First-principles data

## WMoS3Se (Cm), Sb substituting for S (site 5 of 6), 16.7% Sb
PBE results
computed energy of the lowest unoccupied state relative to the highest occupied state: 0.000 eV
computed max. energy gap near E$_F$: 0.221 eV

## tetragonal Pb3SSeTe (110) surface (I4mm, no. 107), 9.3 Å film
PBEsol results
VBM depth below vacuum: 4.43 eV

## iron disilicide (P4/mmm), neutral N in an interstitial position (N$_{i}$), 24-atom cell
PBE results
largest displacement of a host atom: 0.307 Å

## ordered InTe$_{0.5}$Se$_{0.5}$ (R3m), atomically thin sheet, 2 layers
PBE+D3(BJ) results
computed electronic band gap: 0.82 eV

## ordered In$_{0.5}$Ga$_{0.5}$N (P3m1), substitutional Si impurity at the Ga site (Si$_{Ga}$) (site 2 of 3), 1 in 9
PBE results
unit-cell parameter a: 3.384 Å
c-axis lattice parameter: 16.71 Å
average nearest-neighbor distance at the 4-coordinate dopant site: 1.826 Å
per-atom volume change ΔV/V$_0$: -0.625 %

## Sc$_2$In$_2$AlN$_5$ (Imm2)
PBE results
remark: without LO-TO splitting
highest Γ-point phonon frequency: 637 cm⁻¹

## Al$_5$InP$_3$As$_3$ (Cm)
r²SCAN results
directionally averaged hole effective mass (harmonic mean): 0.329 m₀
mixing energy relative to In$_2$PAs and Al$_2$PAs in the Cm structure: 8.638 meV/atom

## GaAlAsP (Cm)
r2SCAN+D4 results
formation energy: -0.58 eV atom⁻¹